DFT results

InGaSe3 (R3m), sheet, 1 layer by PBE+D3(BJ) (remark: doubtful) -> CBM depth below vacuum 5.66 eV
lead tin sulfide PbSnS2 (P2_1/m), freestanding sheet, number of layers: 2 by LDA -> CBM depth below vacuum 3.25 eV
gold silver iodide AuAgI2 (R3m), (11-20) slab, film thickness 6.8 Å by revPBE (remark: doubtful: the cells may differ in a second way, such as a distortion that only some of them made, so their differences needn't come from the stated change) -> CBM depth below vacuum 3.61 eV
wurtzite silicon carbide (11-20) surface, H-terminated 7.7 Å slab by PBE+D3(BJ) -> CBM depth below vacuum 2.04 eV
Si3C5, freestanding sheet by GGA-PBEsol -> CBM depth below vacuum 3.55 eV
GeBi2Se2Te2 (R3m), freestanding sheet, layer count 1 by LDA (remark: doubtful) -> CBM depth below vacuum 5.65 eV
sodium palladium carbide Na2PdC2 (P-3m1), (11-20) slab, film thickness 6.7 Å by GGA-PBE -> CBM depth below vacuum 3.45 eV
lithium beryllium arsenide LiBeAs (P4/nmm), (100) slab, film thickness 9.4 Å by AM05 -> CBM depth below vacuum 3.10 eV